Simulation summary

optPBE-vdW gives substitutional titanium on the zirconium site (11-fold site) in Hf2Zr7 intermetallic in P-62m (on 1 of 21 sublattice sites) a density of states N(E) averaged over approximately EF ± 0.4 eV of 1.201 states/eV per atom.
TASK gives substitutional chromium on the germanium site in spinel nickel germanate (on 1 of 4 sublattice sites) a total magnetic moment per cell of 18 μB and a largest atomic spin magnetic moment of 2.317 μB.